Calculated properties

- orthorhombic VYO4 [#63]: r2SCAN total energy with respect to the I41/amd structure 96.31 meV atom⁻¹